DFT results

tetragonal Pt5NpSi (No. 123)
functional: r2SCAN meta-GGA
ω_p: 2.47 eV
RMS Fermi velocity: 3.16 ×10⁵ m/s
bulk resistivity × electron mean free path: 28.8 ×10⁻¹⁶ Ω m²
smallest intraband plasma frequency: 1.64 eV
maximum Drude plasma frequency: 2.80 eV
ρ_0λ along the best axis: 22.7 ×10⁻¹⁶ Ω m²

orthorhombic HfMgO3 (No. 62)
functional: r2SCAN meta-GGA
electron DOS mass m_de: 1.8 mₑ
electron effective density of states (Nc) at room temperature: 5.9e+19 per cm³
CB1–CB2 separation: 0.00 eV
valence-band hole effective mass: 1.1 mₑ
valence-band density-of-states effective mass: 1.0 mₑ
N_v at room temperature: 2.6e+19 per cm³

orthorhombic Hf6C4P (No. 63)
functional: r2SCAN meta-GGA
⟨V_Bader⟩(Hf): 12.7 Å^3
⟨V_Bader⟩(C): 14.2 Å^3
⟨V_Bader⟩(P): 22.7 Å^3

triclinic C14H24CuN2O10S4 (No. 2)
functional: r2SCAN+rVV10
average Bader charge of N: -1.32 e
average Bader charge of H: 0.19 e
average Bader charge of Cu: 1.24 e
average Bader charge of C: 0.07 e
average Bader charge of O: -1.35 e
average Bader charge of S: 2.32 e

monoclinic Au2Pd8Ta (No. 12)
functional: r2SCAN meta-GGA
E_f: -0.29 eV atom⁻¹

rhombohedral ordered Mg0.2Cd0.8Te (No. 160)
functional: r2SCAN+rVV10
principal component of the electric field gradient at the magnesium site: 0.05 ×10²¹ V/m²
EFG asymmetry parameter η at the Mg site: 0.00
size of the Mg NMR quadrupolar coupling C_Q: 0.242 MHz
highest Mg NQR frequency: 0.073 MHz

monoclinic ordered NaI0.75Br0.25 (No. 13)
functional: r2SCAN+rVV10
cell volume per atom: 31.0 Å³ per atom

Ir2CuB (Cmcm)
functional: r2SCAN meta-GGA
interband ε_2 at 3 eV: 16
interband ε_2 at 5 eV: 8.4

C12H30IN6NaO6 (R-3)
functional: r2SCAN+rVV10
1s orbital population per H atom (occupied states): 0.6
hydrogen 1s band centre (filled states only, valence band top at zero): -5.67 eV
5p orbital population per I atom (occupied states): 5.7
iodine 5p band centre (filled states only, valence band top at zero): -0.14 eV

orthorhombic AuCuLa2 (No. 38)
functional: r2SCAN meta-GGA
bulk elastic modulus: 60 GPa

monoclinic Al2ZnAg (No. 10)
functional: r2SCAN meta-GGA
4d orbital population per Ag atom (occupied states): 9.8
band center ε_4d − E_F of occupied Ag states: -5.92 eV
3d orbital population per Zn atom (occupied states): 9.9
band center ε_3d − E_F of occupied Zn states: -7.96 eV
3p orbital population per Al atom (occupied states): 2.5
band center ε_3p − E_F of occupied Al states: -4.23 eV

rhombohedral Fe9W2Sc (No. 166)
functional: r2SCAN meta-GGA
magnitude of m_s(Sc) with SOC: 0.41 μB
magnitude of m_s(W) with SOC: 0.25 μB
net spin moment with SOC: 20.13 μB per formula unit

Al2Li3Na3F12 garnet
functional: HSE06 hybrid DFT
calculated E_g (direct): 9.72 eV
calculated SOC-corrected band gap: 9.72 eV

hexagonal EuGe3 (No. 194)
functional: r2SCAN meta-GGA
principal component of the electric field gradient at the europium site: 4.38 ×10²¹ V/m²
EFG asymmetry parameter η at the Eu site: 0.07
size of the Eu NMR quadrupolar coupling C_Q: 95.6 MHz
highest Eu NQR frequency: 28.6 MHz
principal component of the electric field gradient at the germanium site: 6.56 ×10²¹ V/m²
EFG asymmetry parameter η at the Ge site: 0.14

rhombohedral Cu2Ir7La3 (No. 166)
functional: r2SCAN meta-GGA
lanthanum 5d density of states at the Fermi energy per eV per lanthanum atom: 0.21
lanthanum 4f density of states at the Fermi energy per eV per lanthanum atom: 0.041
iridium 5d density of states at the Fermi energy per eV per iridium atom: 0.77
copper 3d density of states at the Fermi energy per eV per copper atom: 0.22

tetragonal Co2Fe2V2GeSi (No. 115)
functional: r2SCAN meta-GGA
principal component of the electric field gradient at the iron site: -0.32 ×10²¹ V/m²
EFG asymmetry parameter η at the Fe site: 0.64
principal component of the electric field gradient at the cobalt site: -0.43 ×10²¹ V/m²
EFG asymmetry parameter η at the Co site: 0.41
size of the Co NMR quadrupolar coupling C_Q: 4.32 MHz
highest Co NQR frequency: 0.910 MHz